DFT results

Compound	System	Theory	Remark	+1/0 CTL referenced to the VBM of amorphous Al$_2$O$_3$ [eV]	Depth of the (+1/0) defect level below the conduction band edge of amorphous Al$_2$O$_3$ [eV]	+1/0 CTL referenced to the VBM of amorphous SiO$_2$ [eV]	Depth of the (+1/0) defect level below the conduction band edge of amorphous SiO$_2$ [eV]	0/-1 CTL referenced to the VBM of amorphous Al$_2$O$_3$ [eV]	Depth of the (0/-1) defect level below the conduction band edge of amorphous Al$_2$O$_3$ [eV]
H interstitial near the amorphous Al$_2$O$_3$/amorphous SiO$_2$ interface	within amorphous SiO$_2$, 3.6 Å off interface 2, attached to 1 O in charge state q = +1, to 1 Si in charge state q = -1	HSE06 hybrid DFT	one site in one model; a metastable level; a lower state of another sort isn't counted; this method missed its lab check	4.94	0.49	5.43	2.04	3.26	2.18